Ba3Y4O9 (R-3c, No. 167)
functional: DFT-r2SCAN
magnetic moment: 0.00 μB/atom

HgZn2PdO4 (P2/m)
functional: DFT-r2SCAN
magnetic moment: 0.00 μB/atom

ZrBeB (P63/mmc, No. 194)
functional: DFT-r2SCAN
magnetic moment: 0.00 μB/atom

CuTcO4 (P3121, No. 152)
functional: r²SCANh
magnetic moment: 0.00 μB/atom

NaSrLaZn3O6 (P212121, No. 19)
functional: DFT-r2SCAN
magnetic moment: 0.00 μB/atom

LiCu2Ge (Fm-3m, No. 225)
functional: DFT-r2SCAN
magnetic moment: 0.00 μB/atom

Li3Nb4O7F (P63mc, No. 186)
functional: DFT-HSE06
magnetic moment: 0.00 μB/atom

Li2TiO2 (R3m, No. 160)
functional: DFT-r2SCAN
magnetic moment: 0.00 μB/atom

Be5Si2N6 (Pmm2, No. 25)
functional: DFT-HSE06
magnetic moment: 0.00 μB/atom

LiHfS2 (P63/mmc, No. 194)
functional: rev-vdW-DF2
magnetic moment: 0.00 μB/atom

Gd5Ru2O12 (C2/m, No. 12)
functional: DFT-r2SCAN
magnetic moment: 0.00 μB/atom

LaSbTe (Pnma, No. 62)
functional: r²SCAN+rVV10
magnetic moment: 0.00 μB/atom

Fe3CoNi2 (P-3m1, No. 164)
functional: DFT-r2SCAN
magnetic moment: 2.10 μB/atom

HoMgRuH6 (F-43m)
functional: DFT-r2SCAN
remark: 4f moments left out
magnetic moment: 0.00 μB/atom

CaV4O11 (Cmcm, No. 63)
functional: DFT-r2SCAN
magnetic moment: 0.00 μB/atom

Ca2Hf5O12 (P1)
functional: DFT-HSE06
magnetic moment: 0.00 μB/atom